Computed values

According to DFT (PBE), neutral antisite silver on the selenium sublattice in AgSe in F-43m, #216 (calculated in a cell of 32 atoms) has a N(E) within ~0.4 eV of EF of 0.769 states/eV per atom.
According to DFT (PBEsol), FeCo2Pd3 in Cm, #8 has an average nearest-neighbor distance around Co (CN = 12) of 2.620 Å and an average nearest-neighbor distance around Pd (CN = 12) of 2.650 Å.
At the DFT-LDA level, P substituting for S (site 5 of 7) in W3TaS7Se in P3m1 (14.3% P) shows a N(E) within ~0.4 eV of EF of 0.282 states/eV per atom.
At the MACE-MPA-0 (machine-learned potential) level, a neutral cadmium vacancy (next to 4 Te) in Cd2Hg2SeTe3 in R3m, #160 (pure-element reservoirs, 32-atom supercell) shows a defect formation enthalpy ΔHf of 1.50 eV.